First-principles data

According to a mean-field microkinetic model on optB88-vdW//rev-vdW-DF2 (worse than guessing on published processes), thermal ALD of NiSi2 on Si-terminated NiSi2(111) from Ni(dmap)2, then Si3H8 (doses: 10 Pa for 2 s then 100 Pa for 10 s, with 5 s purges, dmap: 1-dimethylamino-2-propoxide) (remark: this model missed its lab check; growth from the precursor alone may be false; the model has no sink for the precursor's carbon, so any that stays limits growth; saturation is unsure, as dense layers rebuild the surface; no growth of NiSi2, with solid SiO2 favoured; that may be false, as this functional puts deposition too far uphill; not yet steady) has a net Ni growth per cycle (300 °C) of 0.00 atoms/nm² and a net Si growth per cycle (300 °C) of 0.00 atoms/nm².